Simulation summary

Task: estimate the rev-vdW-DF2 result for CHCHCHCHCH on I-precovered Rh(111) (3.0 I/nm²) (1.01 nm² cell) (remark: this method missed its lab check on clean surfaces).
Answer: formation energy (against CH4(g) and H2(g)) 4.25 eV and change in adsorption energy from the clean surface (positive if weaker) 0.29 eV

Q: What does RPBE//rev-vdW-DF2 give for Ni(111) with adsorbed CHCHCCHCHC (remark: the same calculation in rev-vdW-DF2 missed its lab check)?
A: The formation energy (against CH4(g) and H2(g)) is 8.90 eV.

Task: estimate the RPBE//rev-vdW-DF2 result for Cp adsorbed on Al/Rh-terminated RhAl(110) (remark: the same calculation in rev-vdW-DF2 missed its lab check).
Answer: formation energy (against CH4(g) and H2(g)) 6.52 eV

Task: estimate the r²SCAN+rVV10//rev-vdW-DF2 result for CH3C(CH2)NCCHN adsorbed on Al/Co-terminated CoAl(110) (remark: the same calculation in rev-vdW-DF2 missed its lab check; the slab's lower magnetic state isn't used).
Answer: formation energy (against CH4(g), NH3(g) and H2(g)) 5.65 eV

Q: What does RPBE//rev-vdW-DF2 give for Ru(Me-amd)(CO) adsorbed on Ru(10-11) (Me-amd: N,N'-dimethylacetamidinate) (remark: the same calculation in rev-vdW-DF2 missed its lab check; close to its periodic image, so may depend on the cell's size)?
A: The formation energy (against Ru(s), CH4(g), NH3(g), H2O(g) and H2(g)) is 6.91 eV.

Task: estimate the HISS result for interstitial H near the interface of nitrided SiO2 on the polar faces of 4H-SiC (1.5 Å into the amorphous SiO2 from interface 1, the Si face, (0001), of 4H-SiC against nitrided SiO2, bonded to 1 C at charge +2, bonded to 1 C at charge -1, Fermi level at the VBM of 4H-SiC, against H2 molecules) (remark: one site in one model; includes a wider rearrangement of the stack; not converged with the cell's size; not checked against measurements).
Answer: formation energy (charge +1) -2.90 eV

Q: What does r²SCAN give for the Ir adatom on fcc Ir(100) (ideal cut) (remark: not checked against measurements; uses lower magnetic states in which it wasn't relaxed)?
A: The formation energy (against the bulk) is 0.75 eV.

Task: estimate the r²SCAN+rVV10//rev-vdW-DF2 result for Mo(321) with adsorbed MoCl$_2$ (remark: the same calculation in rev-vdW-DF2 missed its lab check; some starts fell apart, so it may be short-lived).
Answer: formation energy (against Mo(s), HCl(g) and H2(g)) -4.19 eV

Task: estimate the r²SCAN result for Cl at an interstitial site in amorphous InGaZnO$_4$ formed by cooling at 270 K/ps (at a site where it rests at charge -1 as a chloride ion, with Cl bonded to Zn at 2.36 Å, In at 2.70 Å, Fermi level at the conduction band minimum, against ½Cl2) (remark: a learned potential made the glass; not checked against measurements; one site in one model; includes a lasting rearrangement of the glass).
Answer: formation energy (charge -1) -0.84 eV

Task: estimate the optB88-vdW//rev-vdW-DF2 result for N(CH$_3$)$_2$ adsorbed on the Si/Ti-terminated Ti$_5$Si$_3$(0001) surface (remark: the same calculation in rev-vdW-DF2 missed its lab check; the program warned about an electronic state).
Answer: formation energy (against CH4(g), NH3(g) and H2(g)) 0.19 eV

Task: estimate the HSE result for interstitial H near the a-HfO$_2$/a-InGa$_3$Zn$_2$O$_8$ interface (4.9 Å into the amorphous InGa3Zn2O8 from interface 1, bonded to 1 O at charge +1, bonded to 1 Ga + 1 Zn at charge -1, Fermi level at the VBM of amorphous InGa3Zn2O8, against H2 molecules) (remark: one site in one model; a charge may be bound only by the small cell; not checked against measurements).
Answer: formation energy (charge 0) 2.51 eV

Task: estimate the HSE06 (relaxed in HSE06) result for a-InGaZnO (In:Ga:Zn = 2:3:1) with one O atom replaced by N (at an O site originally bonded to Ga at 1.91 Å, Zn at 1.95 Å, Zn at 1.98 Å, In at 2.20 Å, Fermi level at the conduction band minimum, against ½N2 and ½O2) (remark: a learned potential made the glass; not checked against measurements, and a related check on crystals missed; one site in one model; includes a lasting rearrangement of the glass).
Answer: formation energy (charge +1) 5.57 eV

Task: estimate the r²SCAN+rVV10//rev-vdW-DF2 result for BHOC(CH$_3$)(CHC(CH$_3$)(O))/Co(0001) (remark: the same calculation in rev-vdW-DF2 missed its lab check).
Answer: formation energy (against BH3(g), H2O(g), CH4(g) and H2(g)) 2.84 eV

Q: What does rev-vdW-DF2 give for W(110) with adsorbed AlF$_2$ (remark: this method missed its lab check)?
A: The formation energy (against Al(s), HF(g) and H2(g)) is -4.02 eV.

Task: estimate the optB88-vdW//rev-vdW-DF2 result for OH on the Si-terminated (111) surface of NiSi$_2$ (remark: the same calculation in rev-vdW-DF2 missed its lab check).
Answer: formation energy (against H2O(g) and H2(g)) -1.21 eV

Task: estimate the r²SCAN+rVV10//rev-vdW-DF2 result for CNH$_2$ on the Si-terminated (10$\bar{1}$2) surface of TaSi$_2$ (remark: the same calculation in rev-vdW-DF2 missed its lab check; the surface itself rearranges).
Answer: formation energy (against CH4(g), NH3(g) and H2(g)) 1.32 eV